First-principles data

* AgInSe₄Zn₂ (I-42m, No. 121): r2SCAN meta-GGA energy of formation -0.68 eV/atom
* Mg₃S₂Se (R3m, No. 160): LAK (remark: doubtful: it includes the strain energy of another functional's geometry) energy of formation -1.60 eV/atom
* Ca₂Co₃La₄Ni (Cm, No. 8): DFT (PBEsol) energy of formation -0.07 eV/atom
* Ag₈ScTi (P4/m, No. 83): WC energy of formation -0.12 eV/atom
* B₄InP₅ (Imm2, No. 44): r2SCAN meta-GGA energy of formation -0.21 eV/atom
* Ba₂O₂Sb₂Te₃ (C2/m, No. 12): DFT (PBEsol) energy of formation -1.40 eV/atom
* AuBa₂Sr₂Zn (P-4m2, No. 115): MACE-MPA-0 (machine-learned potential) energy of formation -0.26 eV/atom
* Cd₂Hg₅Te₇ (R3m, No. 160): r2SCAN meta-GGA energy of formation -0.30 eV/atom
* La2Au3Cu (Pmm2): optB86b-vdW (remark: doubtful: it includes the strain energy of another functional's geometry) energy of formation -0.70 eV/atom
* CoPdSn₄ (P4/mmm, No. 123): r2SCAN meta-GGA energy of formation -0.15 eV/atom
* Hg₂MgTe₆Zn₃ (P3m1, No. 156): optB88-vdW energy of formation -0.38 eV/atom
* LiSbSr (P6₃/mmc, No. 194): DFT (PBEsol) energy of formation -0.96 eV/atom
* As₃B₄P (Cm, No. 8): MS-B86bl energy of formation -0.16 eV/atom
* IrSbTe (Pca2₁, No. 29): PET-MAD-S 1.6 (machine-learned potential) energy of formation -0.48 eV/atom
* Al₃Cu₄Ti (P4/mmm, No. 123): N12 energy of formation -0.20 eV/atom
* Cd₃Hg₂Se₆Zn (P1, No. 1): r2SCAN meta-GGA energy of formation -0.60 eV/atom